First-principles data

potassium hexahydridosilicate (#225) by DFT-PBE → net magnetic moment μ 0.00 μB per atom
RbCu2P (Fd-3m) by HSEsol → heat of formation -0.15 eV atom⁻¹
ZrTiSi2 (Pmc21) by DFT-r2SCAN → mass per unit volume 4.97 g/cm3, E_hull (compound itself excluded from the hull) 43 meV per atom, cohesion energy 5.77 eV atom⁻¹, electronic density of states at the Fermi level N(EF) 0.25 per eV per atom
Cs2RbInCl6 (#148) by r2SCAN+rVV10 → atomic volume 33.6 Å^3/atom